First-principles data

Cr on the Mg site in MgO [Fm-3m] (charge 0, spin 2, about D4h symmetry, nucleus: O with 5 Mg at 2.05 to 2.11 Å and 1 Cr at 2.17 Å, 2.17 Å from the atom with the most spin, mean of 4 alike) was studied in DD-PBE0 on HSE06 geometries, where its isotropic ¹⁷O hyperfine coupling a equals -8.41 MHz, its axial ¹⁷O hyperfine coupling b (A∥ = a + 2b) equals -0.62 MHz, its quadrupole coupling eQVzz/h of ¹⁷O equals -0.21 MHz and its net spin on the atom (in its Voronoi cell) equals 0.054 electrons.
an O vacancy with added H near the interface of amorphous SiO2 on amorphous InGaZnO4 (model 2) (3.2 Å into the amorphous InGaZnO4 from interface 1) was studied in HSE06 (remark: one site in one model; the defect moves or rebonds away from this site; an unsure charge correction; a lower structure may be missing; the passivant doesn't stay bonded at the defect; includes a wider rearrangement of the stack; not checked against measurements), where its passivation reaction energy (negative if exothermic) exchanging atoms with H2 molecules (Fermi level at mid-gap of amorphous InGaZnO4) equals -1.60 eV.
Within HSE06, Cu on the Sn site in O<sub>4</sub>SnZn<sub>2</sub> [P4<sub>1</sub>22] (remark: this charge state isn't settled) is found to have a distance from the Cu atom to its nearest neighbour, O (charge +1) of 1.98 Å, a displacement of the Cu atom from the lattice site (charge +1) of 0.11 Å, a distance from the Cu atom to its nearest neighbour, O (charge 0) of 1.91 Å, a displacement of the Cu atom from the lattice site (charge 0) of 0.07 Å, a distance from the Cu atom to its nearest neighbour, O (charge -1) of 1.97 Å and a displacement of the Cu atom from the lattice site (charge -1) of 0.02 Å.
zinc- and tungsten-codoped wurtzite GaN, with 37.5% and 12.5% of cation sites occupied, respectively (σ = 0, monodomain, single SQS configuration, Ga<sub>24</sub>Zn<sub>18</sub>W<sub>6</sub>N<sub>48</sub>) was studied in HSE06 (remark: not checked against measurements), where its piezoelectric constant e33 equals 0.57 C/m², its piezoelectric constant e31 equals -0.20 C/m², its piezoelectric constant e15 equals -0.11 C/m² and its piezoelectric constant e31,f of a clamped film equals -0.40 C/m².
La on Hf's site next to interstitial Li in monoclinic HfO2 [P21/c] (charge +2, spin 1, about C1 symmetry, nucleus: O with 2 Hf at 2.05 to 2.10 Å, 1 O at 2.10 Å and 1 La at 2.35 Å, 3.31 Å from the atom with the most spin) was studied in HSE06, where its principal ¹⁷O hyperfine value (smallest in size) equals 10.8 MHz, its principal ¹⁷O hyperfine value (middle in size) equals 11.6 MHz, its principal ¹⁷O hyperfine value (largest in size) equals -108 MHz and its core-polarization part of the isotropic ¹⁷O hyperfine coupling equals 34.1 MHz.
the reaction Mo((CH3)3CN)2Cl2* → Mo(CH3C(CH2)(CH3)N)((CH3)3CN)Cl2* + H* on Mo(110) precovered with 11.4 Si per nm² (1.75 nm² cell) was studied in harmonic transition-state theory on RPBE//rev-vdW-DF2 (remark: the surface itself rearranges; may be too fast, as any rise to the separated fragments isn't counted), where its log10 of the reaction probability per collision from the gas (300 °C) equals -26.6.
Within harmonic transition-state theory on rev-vdW-DF2, the reaction Rh(MeCp)* + O* → Rh* + cyclo[C(CH3)(O)CHCHCHCH]* on Rh(100) (remark: this method missed its lab check on barriers; a ligand is bound by another atom than usual; an adsorbate's ring lies on the surface, and has nearly left its metal; the saddle is only one stage's, and another may be higher; DFT didn't follow the whole path) is found to have a log10 of the forward rate constant in s⁻¹ (200 °C, per site at unit coverages) of -7.1, a log10 of the forward rate constant in s⁻¹ (300 °C, per site at unit coverages) of -3.6 and a log10 of the forward rate constant in s⁻¹ (400 °C, per site at unit coverages) of -1.2.
the N_O defect in a-Ga-Zn-O (Ga/Zn = 5/1) (O site originally coordinated by three Ga atoms at 1.84, 1.88 and 1.90 Å) was studied in HSE06 (remark: a learned potential made the glass; not checked against measurements, and a related check on crystals missed; one site in one model), where its reaction energy of filling the O vacancy (negative if favourable) (from ½N2, charge 0 when empty and -1 when filled, Fermi level at the conduction band minimum) equals -1.13 eV and its reaction energy of filling the O vacancy (negative if favourable) (from ½N2, charge +2 when empty and -1 when filled, Fermi level at the conduction band minimum) equals -2.60 eV.
One HF molecule in Si<sub>44</sub>O<sub>66</sub> model of amorphous SiOₓ with x = 1.5 (site of lowest insertion energy in one supercell, nearest atom of the unperturbed glass 2.51 Å from its center, tightest contact H–O 1.59 Å, thermal motion neglected) was studied in r2SCAN+rVV10 (remark: the glass is a bond-switching model), where its harmonic wavenumber of the guest with the glass held still (highest mode) equals 3260 cm-1, its harmonic wavenumber of the guest with the glass held still (2nd highest mode) equals 850 cm-1, its harmonic wavenumber of the guest with the glass held still (3rd highest mode) equals 760 cm-1, its harmonic wavenumber of the guest with the glass held still (4th highest mode) equals 210 cm-1, its harmonic wavenumber of the guest with the glass held still (5th highest mode) equals 160 cm-1 and its harmonic wavenumber of the guest with the glass held still (6th highest mode) equals 140 cm-1.
Within r²SCAN, Mg on the In site in bixbyite In<sub>2</sub>O<sub>3</sub> [Ia-3] (In site type: 6 × O at mean 2.19 Å, spin polarization 1 μB at q = 0 and 0 μB at q = -1, metastable minimum used for q = -1) (remark: the same atoms are lower as another defect; such values missed their lab check) is found to have an effective phonon energy (charge 0, along the 0/-1 configuration coordinate) of 23 meV, a relaxation energy (charge -1, from the geometry of charge 0) of 0.88 eV, a Huang Rhys factor (charge -1, from the geometry of charge 0) of 20 and an effective phonon energy (charge -1, along the 0/-1 configuration coordinate) of 39 meV.
The reaction HF(g) → HF(surface, split or whole) on F-covered AlN(0001) having three F atoms for each four uppermost Al, at an adsorbed HF coverage of 6.0 nm⁻² (surface area of 1.00 nm² per cell) was studied in HSE06//r2SCAN+rVV10 (remark: not checked against measurements; a rebuilt layer, which a real surface needn't reach; the polar slab has an unscreened field), where its mean reaction energy (from zero up to this coverage) equals -1.98 eV and its mean reaction energy (from 4.0 per nm² up to this coverage) equals -1.84 eV.
Within r2SCAN+rVV10, the band of the scissor of BH2 bonded to two Si (one mode per cell) at the reacting site after the step B2H6(g) → BH3* + BH3(g) (at the two atoms of one dimer (bare Si and bare Si)) on Si<sub>0.25</sub>Ge<sub>0.75</sub>(001)(2×1) with chemisorbed H on all spectator sites (in-plane cell area of 2.5 nm²) (remark: not checked against measurements; the product may have lower forms) is found to have an infrared intensity (per cell, field normal to the surface) of 13 km/mol.
Ru [Fm-3m] ([211] tensile deformation with full transverse and shear relaxation) was studied in RPBE (remark: past the first instability in r2SCAN), where its true tensile stress (at 7.5% tensile strain) equals 27.1 GPa, its true tensile stress (at 10% tensile strain) equals 33.1 GPa, its true tensile stress (at 12.5% tensile strain) equals 37.5 GPa, its true tensile stress (at 15% tensile strain) equals 40.4 GPa, its true tensile stress (at 17.5% tensile strain) equals 41.9 GPa and its true tensile stress (at 20% tensile strain) equals 42.0 GPa.
Within binary-encounter-Bethe (BEB) theory on G0W0 levels//ωB97X-D3(BJ), gaseous MoCp2(OMe)2 (name: bis(cyclopentadienyl)dimethoxomolybdenum) (remark: not checked against measurements) is found to have an electron-impact ionization rate coefficient (Maxwellian electrons, kT = 2 eV) of 2.6e-15 m³/s, an electron-impact ionization rate coefficient (Maxwellian electrons, kT = 3 eV) of 1.4e-14 m³/s, an electron-impact ionization rate coefficient (Maxwellian electrons, kT = 5 eV) of 7.1e-14 m³/s and an electron-impact ionization rate coefficient (Maxwellian electrons, kT = 10 eV) of 3.2e-13 m³/s.
Re on the Si site in β-N<sub>4</sub>Si<sub>3</sub> (charge 0, spin 1/2, about Cs symmetry, nucleus: Si with 4 N at 1.69 to 1.74 Å, 3.03 Å from the atom with the most spin, mean of 2 alike) was studied in PBEsol on HSE06 geometries (remark: the isotropic part lacks core polarization), where its isotropic ²⁹Si hyperfine coupling a equals 2.33 MHz and its axial ²⁹Si hyperfine coupling b (A∥ = a + 2b) equals -0.85 MHz.
Within LAK on r2SCAN geometries, an O atom (bonded to 4 In; 3.72 Å from the defect) at an O vacancy (charge 0; the missing O was bonded to 3 In and 1 Zn; nearest metals In at 2.0 Å, In at 2.2 Å, In at 2.5 Å, Zn at 3.3 Å and In at 3.5 Å) in amorphous In-Zn oxide (In:Zn = 5:1) (remark: such values missed their lab check; a learned potential made the glass; it may ionize in a larger cell) is found to have a quadrupole coupling C_Q of ¹⁷O of -2.18 MHz.
Within TASK on r2SCAN+rVV10 geometries, 2H-phase MoTe<sub>2</sub> (P63/mmc) with 4.17% V-for-Mo substitution (dopant concentration 5.4×10²⁰ cm⁻³) (bulk layered compound, periodic impurities in the neutral charge state, lattice vectors from r2SCAN+rVV10 before doping, SOC off) (remark: not checked against measurements) is found to have a Fermi level below the valence band edge (undoped host with as many holes in rigid bands) of 0.131 eV and a density of states at the Fermi level (undoped host with as many holes in rigid bands) of 7.9e+21 per eV per cm³.
the reaction acac* → CH3C(CH)O* + CH3CO* on Al-terminated NiAl(100) (acac: acetylacetonate) was studied in harmonic transition-state theory on rev-vdW-DF2 (remark: this method missed its lab check on barriers; the barrier may be too low, as DFT didn't follow the whole path), where its log10 of the forward rate constant in s⁻¹ (200 °C) equals 9.3, its log10 of the forward rate constant in s⁻¹ (300 °C) equals 10.2, its log10 of the forward rate constant in s⁻¹ (400 °C) equals 10.8 and its log10 of the backward rate constant in s⁻¹ (300 °C, per site at unit coverages) equals 4.2.
Mg-substituted AlAs (F-43m, 3.12% Mg occupancy on the Al site, 6.8×10²⁰ cm⁻³) (neutral dopants on a regular lattice, r2SCAN cell of the dopant-free crystal, SOC off) was studied in LAK on r2SCAN geometries (remark: the same calculation in HSE06 missed its lab check), where its optical effective mass of the holes equals 0.601 m_e and its unscreened plasma energy equals 1.25 eV.
the formation of CH<sub>3</sub>COOH and Si(OH)<sub>4</sub> from Si(OH)<sub>3</sub>(OC(O)(CH<sub>3</sub>)) and H<sub>2</sub>O in aqueous solution (undissociated solutes at 1 mol L⁻¹ in pure water, no explicit solvent molecules) was studied in ωB97M-V/C-PCM//B3LYP-D4 (remark: checked against only a few measurements), where its Gibbs energy of reaction at 25 °C equals -23.3 kJ/mol.
Within HSE06, Ir on Ba's site in rhombohedral BaTiO3 [R3m] is found to have a distance from the Ir atom to its nearest neighbour, O (charge -1) of 2.04 Å and a displacement of the Ir atom from the lattice site (charge -1) of 1.66 Å.
Within r2SCAN+rVV10 with spin–orbit coupling, F_ad on free-standing puckered single-layer GeSe (remark: such values missed their lab check) is found to have a transition level above valence band (+1/-1) of 0.50 eV, a transition level below conduction band (+1/-1) of 1.07 eV and a transition level relative to the vacuum level (+1/-1) of -4.47 eV.
the reaction Ni(acac)2(g) + SiCl4(g) + 5 H2(g) → NiSi(s) + 2 CH2CHCHCCH2(g) + 4 HCl(g) + 4 H2O(g) (acac: acetylacetonate) was studied in CCSD(T) with measured sublimation enthalpies and rev-vdW-DF2's formation energy of the solid, where its reaction enthalpy at 298 K equals 4.81 eV.
near-interface V_O, amorphous SiO<sub>2</sub> on 1L MoS<sub>2</sub> (2.5 Å into the amorphous SiO2 from interface 1, total charge 0, reaction: Si-Si + HCl → Si-Cl + H-Si) was studied in HSE06+D3(BJ) (remark: one path at one site in one model; not checked against measurements), where its energy of the initial state relative to the neutral site alone and HCl in the gas equals -0.62 eV, its energy of the transition state relative to the neutral site alone and HCl in the gas equals 0.34 eV and its energy of the final state relative to the neutral site alone and HCl in the gas equals -2.64 eV.